* CsCl-type CoGa, +2% biaxial strain in the (110) plane: WC density of states within about 0.2 eV of the Fermi energy 0.649 states/eV per atom, average Fermi velocity 2.642 10⁵ m/s